Calculated properties

formula, theory, remark, result
amorphous Hf80Ti20 oxide, r2SCAN+rVV10, a learned potential made the glass; this method failed its lab check; its conductivities tend to be low, k_AF (T = 100 K) 0.404 W/(m K); k_AF (T = 150 K) 0.567 W/(m K); k_AF (T = 200 K) 0.693 W/(m K); k_AF (T = 250 K) 0.787 W/(m K); k_AF (T = 400 K) 0.942 W/(m K); k_AF (T = 500 K) 0.990 W/(m K)
"melt-quenched amorphous hafnium niobium aluminum lanthanum oxide (Nb/(Hf+Nb+Al+La) = 0.23, Al/(Hf+Nb+Al+La) = 0.14, La/(Hf+Nb+Al+La) = 0.11)", r2SCAN+rVV10, a learned potential made the glass; this method failed its lab check; its conductivities tend to be low, k_AF (T = 100 K) 0.379 W/(m K); k_AF (T = 150 K) 0.528 W/(m K); k_AF (T = 200 K) 0.642 W/(m K); k_AF (T = 250 K) 0.727 W/(m K); k_AF (T = 400 K) 0.868 W/(m K); k_AF (T = 500 K) 0.913 W/(m K)
"melt-quenched amorphous Se-As-Ge (31 at.% As and 7 at.% Ge, balance Se)", r2SCAN+rVV10, a learned potential made the glass; this method failed its lab check; its conductivities tend to be low, k_AF (T = 600 K) 0.146 W/(m K)
amorphous Hf56Zr20La19Y5 oxide, r2SCAN+rVV10, a learned potential made the glass; this method failed its lab check; its conductivities tend to be low, k_AF (T = 600 K) 0.972 W/(m K)